{"compound": "H:Si0.5Ge0.5(100)-2×1 with both atoms of every dimer singly H-terminated", "system": "band of the Hf-N stretch of N bonded to two C and Hf (mixed with the rock of CH3 bonded to C; 2 modes per cell) at the reacting site after the step Si-H* + Hf(NEtMe)4 → Si-Hf(NEtMe)3* + HNEtMe, cell covering 1.2 square nanometres", "method": "rev-vdW-DF2", "remark": "not checked against measurements; one random arrangement of the alloy; the product may have lower forms", "infrared intensity (per cell, field normal to the surface) [km/mol]": 1.1}
{"compound": "trimethylsilylated α-cristobalite SiO2(101) (2.4 OSiMe3/nm², 2.4 OH/nm²)", "system": "band of the symmetric C-H stretch of CH3 bonded to Si (the lower in wavenumber of 2 such; one mode per cell) at the reacting site after the step O-H* + HfCl4 → O-HfCl3* + HCl, cell covering 1.6 square nanometres", "method": "DFT-PBEsol", "remark": "not checked against measurements; one of several forms of this termination; the product may have lower forms", "infrared intensity (per cell, field normal to the surface) [km/mol]": 0.1}
{"compound": "pristine Cu(111)", "system": "band of the bend of CH bonded to two C and Cu (mixed with the C-C stretch of CH bonded to two C and Cu; C-C stretch of CH bonded to two C; the highest in wavenumber of 8 such; 2 modes per cell) at the reacting site after the step RuCp2 → Ru(C5H5)* + C5H5*, cell covering 0.9 square nanometres", "method": "r²SCAN+rVV10", "remark": "not checked against measurements; the product may have lower forms", "infrared intensity (per cell, field normal to the surface) [km/mol]": 0.0}
{"compound": "(10-10) surface of β-Si3N4 bearing 4.5 NH2 and 4.5 NH per square nanometer", "system": "band of the Si-N stretch of NH2 bonded to Si (3 modes per cell), cell covering 1.3 square nanometres", "method": "r²SCAN+rVV10", "remark": "not checked against measurements", "infrared intensity (per cell, field normal to the surface) [km/mol]": 220}
{"compound": "Si(100)-(2×1):H with one H bonded to each Si of every dimer", "system": "band of the skeletal bend at C bonded to two C and Si (mixed with the skeletal bend at CH bonded to two C; one mode per cell) at the reacting site after the step Si-H* + SiPh(OMe)3 → Si-SiPh(OMe)2* + MeOH, cell covering 1.2 square nanometres", "method": "DFT-PBEsol", "remark": "not checked against measurements; the product may have lower forms", "infrared intensity (per cell, field normal to the surface) [km/mol]": 0.0}
{"compound": "pristine Mo(110)", "system": "band of the bend of CH bonded to two C and Co (the 5th highest in wavenumber of 6 such; 2 modes per cell) at the reacting site after the step CoCp(CO)2 → Co(C5H5)(CO)* + CO*, cell covering 1.1 square nanometres", "method": "DFT-PBEsol", "remark": "not checked against measurements; the product may have lower forms", "infrared intensity (per cell, field normal to the surface) [km/mol]": 0.8}
{"compound": "hydroxylated monoclinic HfO2(-111), with 2.3 terminal OH and 2.3 bridging OH per nm²", "system": "band of the symmetric Hf-O stretch of OH bonded to two Hf (mixed with the antisymmetric Hf-O stretch of O bonded to four Hf; one mode per cell) at the reacting site after the step O-HfCl3* + H2O → O-HfCl2(OH)* + HCl (earlier: HfCl4 binds at O-H and loses Cl as HCl), 1.3 nm² cell", "method": "r²SCAN+rVV10", "remark": "not checked against measurements; the product may have lower forms; less sure, as it couples to atoms that were held", "infrared intensity (per cell, field normal to the surface) [km/mol]": 15}
{"compound": "pristine Ru(0001)", "system": "band of the symmetric Ru-Si stretch of SiH bonded to three Ru (one mode per cell) at the reacting site before the step SiH3* → SiH2* + H* (earlier: SiH4 dissociates at its bond to H), cell covering 1.0 square nanometres", "method": "r²SCAN+rVV10", "remark": "not checked against measurements; other bonds also changed, which the equation doesn't show", "infrared intensity (per cell, field normal to the surface) [km/mol]": 3.5}
{"compound": "ZnO(0001) (wurtzite, hydroxylated, bridging OH 5.6/nm²)", "system": "band of the O-H stretch of weakly hydrogen-bonded OH bonded to three Zn (one mode per cell) at the reacting site after the step O-H* + SiMe3(NMe2) → O-SiMe3* + HNMe2, cell covering 1.1 square nanometres", "method": "rev-vdW-DF2", "remark": "not checked against measurements; the slab has an unscreened polarization field; the product may have lower forms", "infrared intensity (per cell, field normal to the surface) [km/mol]": 13}
{"compound": "hydroxyl-covered (0001) face of alpha-Al2O3 with 15.3 bridged OH groups/nm²", "system": "band of the O-H stretch of weakly hydrogen-bonded OH bonded to two Al (the higher in wavenumber of 2 such; one mode per cell) at the reacting site before the step O-SiMe3* + AlMe3 → O-AlMe2* + SiMe4 (earlier: SiMe3(NMe2) binds at O-H and loses NMe2 as HNMe2), cell covering 1.4 square nanometres", "method": "rev-vdW-DF2", "remark": "not checked against measurements", "infrared intensity (per cell, field normal to the surface) [km/mol]": 53}
{"compound": "pristine Ir(111)", "system": "band of the symmetric W-Cl stretch of Cl bonded to Ir and W (one mode per cell) at the reacting site after the step WCl5 → WCl4* + Cl*, cell covering 1.0 square nanometres", "method": "rev-vdW-DF2", "remark": "not checked against measurements; the product may have lower forms", "infrared intensity (per cell, field normal to the surface) [km/mol]": 0.7}
{"compound": "amorphous InGaZnO4 with 6.9 OH per nm²", "system": "band of the antisymmetric W-F stretch of F bonded to W (mixed with the W-O stretch of OH bonded to Ga and W; the lower in wavenumber of 2 such; one mode per cell) at the reacting site before the step O-WF5* + H2O → O-WF4(OH)* + HF (earlier: WF6 binds at O-H and loses F as HF), 1.2 nm² cell", "method": "rev-vdW-DF2", "remark": "not checked against measurements; one small patch, and a learned potential made the glass; less sure, as it couples to atoms that were held", "infrared intensity (per cell, field normal to the surface) [km/mol]": 4.7}